MgGa2Ge (P4/mmm) by DFT-PBEsol → stiffness matrix element C33 72.38 GPa, stiffness matrix element C44 12.47 GPa, intraband plasma frequency ωp (isotropic average) 10.28 eV, ab-plane unscreened plasma frequency 9.965 eV, bare c-axis plasma frequency ωp,c 10.87 eV, orientation-averaged ρλ product 6.453 10⁻¹⁶ Ω m²
monoclinic Cs3InO6Tl2 (C2/m) by DFT-r2SCAN → Γ-point frequency of the computational cell's topmost phonon branch 440.2 1/cm, E_mix (ref. CsTlO2 and CsInO2, both R-3m) 0.264 meV atom⁻¹